Compound & Space group & Theory & Energy of formation [eV/atom] \\
\hline
MgZnO2 & Pmn21 & PBEsol & -2.10 \\